DFT results

| crystal | symmetry | system | method | remark | result |
|---|---|---|---|---|---|
| Ti2Co3Ga | P-3m1 | - | MS-PBEl | - | electronic density of states near the Fermi level (within about 0.4 eV) 0.353 states/eV per atom; electron spin polarization in an energy window around EF 81.95 %; maximum local spin moment 1.145 μB |
| TiCu2Al | P63/mmc | - | PET-OMAD-S (machine-learned potential) | - | c44 64.06 GPa; Poisson's ratio (Voigt–Reuss–Hill average) 0.276; polycrystalline longitudinal elastic wave velocity vl 6.030 km s⁻¹; isotropic aggregate VS 3.354 km s⁻¹; θD from the mean sound velocity 464.8 K |
| Mn4Ni3Pd | I4/mmm, No. 139 | - | PBEsol | - | ρ 8.303 g cm⁻³; nearest-neighbor distance averaged over all atoms 2.541 angstrom; cell parameter a 5.685 angstrom; lattice parameter c 6.215 angstrom; mean nearest-neighbour (NN) distance of palladium for a coordination number of 12 2.641 angstrom; mean nearest-neighbour (NN) distance of nickel for a coordination number of 12 2.641 angstrom |
| BaUSi2O8 | Cmcm | neutral O interstitial, 24-atom cell, from the pure elements | PBEsol | - | formation energy 2.96 eV |
| La8Si7Ge | Cm, No. 8 | - | HSE06 | - | volume per atom 25.8 Å³ per atom |
| Co2AgAl2 | R3m, No. 160 | neutral aluminum-on-silver antisite (Al_Ag), 35-atom cell | r²SCAN | - | average nearest-neighbor outward relaxation at the defect site -0.016 angstrom; greatest distance moved by any host atom 0.033 angstrom |
| BaIr (11-20) surface | P63/mmc, No. 194 | 5.3 Å film | BEEF-vdW | doubtful: it includes the strain energy of another functional's geometry | specific surface energy 0.50 J m⁻² |
| YBiO2I2 | P4mm | sheet, 3 layers | r²SCAN+D3(BJ) | - | cleavage energy Ecl 0.29 J m⁻² |